DFT results

Task: estimate the DFT-PBEsol result for C at the Σ13 (431) symmetric tilt boundary with a [-111] tilt axis in bcc molybdenum (GB solute coverage = 0.99 atoms nm⁻²) (remark: the same calculation in r2SCAN missed its lab check).
Answer: segregation energy at the most favorable segregation site, referenced to the lowest-energy bulk Mo site (negative means segregation is favorable) -1.77 eV